DFT results

| crystal | symmetry | system | functional | remark | result |
|---|---|---|---|---|---|
| β-Si₃N₄(0001) with NH₂ and NH coverages of 6.0 and 6.0 nm⁻² | - | band of the rock of CH3 bonded to N (the 2nd highest in wavenumber of 4 such; one mode per cell) at the reacting site after the step N-H* + SiMe2(NMe2)2 → N-SiMe2(NMe2)* + HNMe2, 1.5 nm² cell | GGA-PBEsol | not checked against measurements; the product may have lower forms | infrared intensity (per cell, field normal to the surface) 0.9 km/mol |
| ZrSi2-type LuGe₂ | - | - | RPBE | not checked against measurements | electron-phonon coupling constant λ 0.596; transport electron-phonon coupling constant λ_tr (along a) 0.695; transport electron-phonon coupling constant λ_tr (along b) 0.587; transport electron-phonon coupling constant λ_tr (along c) 0.663; logarithmic average phonon energy ω_log 12.4 meV |
| 3C-SiC (F-43m) with As on 1.56% of the Si sites (7.6×10²⁰ cm⁻³) | - | periodic array of neutral dopants, at the undoped r2SCAN lattice, no spin-orbit coupling | r²SCAN | not checked against measurements | Fermi level above the conduction band edge (undoped host with as many electrons in jellium) 0.422 eV |
| Au2PbP2 | Cmcm | r2SCAN structure, axes a < c < b | HSE06 + Boltzmann transport with a constant mean free path | the same calculation in r2SCAN missed its lab check | ordinary weak-field Hall coefficient at 295 K (negative if electron-like) (field along a) 2.32 ×10⁻¹⁰ m³/C; ordinary weak-field Hall coefficient at 295 K (negative if electron-like) (field along b) 0.135 ×10⁻¹⁰ m³/C; ordinary weak-field Hall coefficient at 295 K (negative if electron-like) (field along c) 1.10 ×10⁻¹⁰ m³/C; ordinary weak-field Hall coefficient at 295 K (negative if electron-like) (averaged over directions) 1.19 ×10⁻¹⁰ m³/C |
| an isolated pair of neutral Cu and Hf atoms | - | lowest electronic state found, classical scattering by the repulsive part of the potential, Hf striking Cu at rest, by laboratory energy | scalar-relativistic r²SCAN | not checked against measurements | nuclear stopping cross section (at 381 eV) 603 eV Å²; nuclear stopping cross section (at 1143 eV) 1180 eV Å²; nuclear stopping cross section (at 3809 eV) 2300 eV Å²; nuclear stopping cross section (at 11426 eV) 3900 eV Å² |
| Si(001)-(2×1):H surface, apart from the reacting sites | - | reaction SiH2* → Si* + H2(g) (elimination from an adsorbed fragment; the group's H leaves with one of its own H atoms) bridging the two atoms of one dimer (Si and Si), 2.36 nm² cell | RPBE//r²SCAN+rVV10 | not checked against measurements; a higher saddle may lie on the way | activation barrier 1.84 eV; reverse barrier (from an intermediate) 1.20 eV |
| tetragonal P4mm KNbO₃(001) ferroelectric capacitor with Pd(001) electrodes under short-circuit boundary conditions | - | 17 cation planes thick, ending in KO, fcc Pd strained to fit the film, abrupt single-domain model | TASK on r²SCAN+rVV10 geometries | not checked against measurements | out-of-plane electric field in the film (negative if it opposes the polarization) -2.7 MV/cm |
| unimolecular decomposition CoF(OH)⁻ → F + Co(OH)⁻ in vacuum | - | - | ωB97M-V//ωB97X-D3(BJ) | not checked against measurements | dissociation energy at 0 K 5.85 eV |
| polar orthorhombic ZrO₂ with Ce substituting for 6.25% of the cations | - | (111) film at -2% biaxial strain, one quasi-random Zr30Ce2O64 cell, single domain, axis 1 the long one and 3 along the polarization as counted from fluorite | r²SCAN+rVV10 | not checked against measurements | piezoelectric constant d33,f of a clamped film (along its normal) -4.53 pm/V |
| CH₂CHC(O)CHCHCCH/Mo(110) | - | - | rev-vdW-DF2 | - | shortest bond from adsorbate C to surface Mo 2.19 Å; shortest bond from adsorbate O to surface Mo 2.08 Å; longest C-C bond length within the adsorbate 1.51 Å; C-O bond length within the adsorbate 1.37 Å |
| ZB gallium monoarsenide | - | Cd_Ga center, charge -1 | r²SCAN | - | on-site force constant of Cd (in any direction) 7.4 eV/Å² |
| substitutional Zn on one Si site 0.4 Å below the Si-terminated NbSi₂(101̄2) surface | - | - | RPBE on rescaled rev-vdW-DF2 geometries | the same calculation in rev-vdW-DF2 missed its lab check on pure metals | substitution energy (Zn taken from solid Zn, Si returned to solid Si) 0.66 eV; segregation energy (from the like site 4.1 Å deep, negative if this site is favored) -0.50 eV |
| titanium trialuminide (Al₃Ti) | I4/mmm | Ni_Al center, the 2b Al site, D022 structure | RPBE | not checked against measurements; it's magnetic in only some functionals | formation energy relative to that of Ni's most stable site (extreme Al-rich limit, where a native defect costs no energy) 1.98 eV; formation energy relative to that of Ni's most stable site (extreme Ti-rich limit, where a native defect costs no energy) 0.58 eV; formation energy relative to that of Ni's most stable site (chemical potentials midway between their two extremes) 0.78 eV |
| gaseous AlFI2⁻ | - | doublet, anion of: fluorodiiodoaluminium | ωB97X-D3(BJ) | - | Hirshfeld charge on the Al atom 0.10 e; Hirshfeld charge on the F atom -0.37 e; Hirshfeld charge on each I atom -0.37 e; Hirshfeld spin population on the Al atom 0.72; Hirshfeld spin population on the F atom 0.04; Hirshfeld spin population on each I atom 0.12 |
| the aqueous cleavage of the Si-Si bond of SiF3-Si(SiH3)3 (a cluster model of silicon) by OH⁻ | - | 3 further explicit waters, etchant at 1 mol/L, associative path | LC-ωPBE-D3(BJ)/SMD//B3LYP-D4 | this method missed its lab check; the change with temperature is unreliable | log10 of the Eyring rate per bond in s⁻¹ (80 °C, 1 mol/L of etchant) 4.2 |
| gas-phase reaction TiCl3(NHMe) → TiCl3 + NHMe | - | - | a collision-limit estimate on ωB97M(2)//PBE0-D3(BJ) | not checked against measurements | log10 of an upper bound on the high-pressure rate constant in s⁻¹ (200 °C) -17.2; log10 of an upper bound on the high-pressure rate constant in s⁻¹ (300 °C) -10.9; log10 of an upper bound on the high-pressure rate constant in s⁻¹ (400 °C) -6.6 |